* CuNi$_6$Co (space group P4/mmm, #123), Ag$_\text{Ni}$ defect (next to 4 Co and 8 Ni), substituted fraction x = 1/24: DFT-r2SCAN energy of substitution 1.5 eV
* BaAu2GeTe4 (space group I222), Sn substituting for Ge, 1 in 4: r2SCAN+D3(BJ) energy of substitution -0.3 eV